Calculated properties

We ran r²SCAN + T-matrix and Boltzmann transport on Li(In) in zinc-blende indium(III) phosphide [#216] (charge state -2, free-carrier scattering neglected, defect concentration 1 × 10²⁰ cm⁻³) (remark: this method missed its lab check on dopants that give free carriers; the defect's scattering is probably a little low; the change in the bonds probably reaches beyond the atoms calculated) and found that its mean phonon-defect scattering rate (0.5 THz) is 0.11 ns⁻¹, its mean phonon-defect scattering rate (1 THz) is 2.2 ns⁻¹, its mean phonon-defect scattering rate (1.5 THz) is 18 ns⁻¹, its mean phonon-defect scattering rate (2 THz) is 48 ns⁻¹ and its mean phonon-defect scattering rate (3 THz) is 130 ns⁻¹.
We ran PBEsol + Landauer transport on Mn substituting for Al at the Σ3 (111)[1-10] symmetric tilt grain boundary in CsCl-type RuAl (3.24 solute atoms per nm²) (remark: the same calculation in r2SCAN missed its lab check on pure metals' clean boundaries; the solute hardly binds there; the solute's site lies off the boundary plane; what a magnetic solute adds depends strongly on the functional; may not be converged) and found that its specific resistance added to the clean boundary's is 0.13 fΩ m², its specific resistance is 1.63 fΩ m², its mean electron reflection probability is 69.3 % and its Landauer conductance per area is 0.4247 ×10¹⁵ S/m².
We ran r²SCAN on PdAsS [#198] (structure optimized with r2SCAN) and found that its product ρλ of resistivity and mean free path (constant mean free path) is 21.4 ×10⁻¹⁶ Ω m².
When the reaction CH3CH(CH3)NH* → CH3CH(CH3)N* + H* on Si-terminated CoSi2(111) is calculated with harmonic transition-state theory on r²SCAN+rVV10//rev-vdW-DF2 (remark: the same calculation in rev-vdW-DF2 missed its lab check on barriers), the log10 of the forward rate constant in s⁻¹ (200 °C) is -1.7, the log10 of the forward rate constant in s⁻¹ (300 °C) is 1.0, the log10 of the forward rate constant in s⁻¹ (400 °C) is 2.8 and the log10 of the backward rate constant in s⁻¹ (300 °C, per site at unit coverages) is 6.2.